First-principles data

- NiCl₂O₈ homobilayer: r2SCAN+rVV10 (remark: this method failed a lab check: normal stiffness) normal stiffness 40.9 GPa/nm
- cubic InAs(110) with an orthorhombic Si₂CN₄(100) overlayer: r2SCAN+rVV10 with HSE06 band edges valence offset (film less substrate) -1.70 eV, conduction offset (film less substrate) 3.78 eV
- Ge/Si₀.₂₅Ge₀.₇₅(001) heterojunction with an interfacial Ge or Si atom replaced by Tl, 1.59 × 10¹⁴ atoms per square centimeter: DFT-r2SCAN (remark: the alloy is an ordered stand-in) energy relative to the main interface site (in place of Ge, in the first atomic layer of Ge) 0.02 eV, energy relative to the main interface site (in place of Ge, in the second atomic layer of Ge) 0.00 eV, energy relative to the main interface site (in place of Ge, in the interior of Ge) -0.01 eV
- substitutional Tl on Ge or Si sites at the Si₀.₇₅Ge₀.₂₅/Si(110) interface, 1.19 × 10¹⁴ atoms per square centimeter: DFT-HSE06 (remark: the alloy is an ordered stand-in) segregation energy (from the interior of Si) -0.12 eV, segregation energy (from the interior of Si0.75Ge0.25) 0.03 eV, partition energy (inside Si0.75Ge0.25 less inside Si) -0.15 eV
- ScRh₃ deposited on AlGaN₂(0001̄): DFT-r2SCAN interface energy 0.56 J/m²
- amorphous Sm₀.₇Si₀.₃O₁.₆₅/4H-SiC: DFT-r2SCAN (remark: a learned potential made the glass) insulator density 5.885 g/cm³, insulator's optical permittivity 3.447
- Co(0001)/rutile-structured GeO₂(101): r2SCAN+rVV10 (remark: this method failed a lab check: a work of adhesion's change between two substrates) work of separation 2.13 J/m², work of adhesion (at most twice the metal's surface energy) 2.13 J/m², contact angle 99 degrees
- hexagonal SrAgP(101̄2)/tetragonal Rb₂CaH₄(001): r2SCAN+rVV10 work of separation 0.51 J/m², shortest distance across 1.85 Å, interface dipole 2.28 eV